Computed values

Q³ α-cristobalite SiO2(101) surface (4.9 SiOH nm⁻²), band of the O-H stretch of hydrogen-bonded OH bonded to Si (the higher in wavenumber of 2 such; one mode per cell) at the reacting site after the step O-H* + Mo(NtBu)2(NMe2)2 → O-Mo(NtBu)2(NMe2)* + HNMe2, 1.6 nm² cell | PBEsol (remark: not checked against measurements; the product may have lower forms; rough, from few k-points) | integrated IR absorption intensity per cell, summed over both in-plane polarisations 750 km/mol